Q: What does HSE06 give for AgNa₂PS₄ (I4̄) (on the lattice of Na2AgAsS4)?
A: The calculated band gap E_g is 2.80 eV.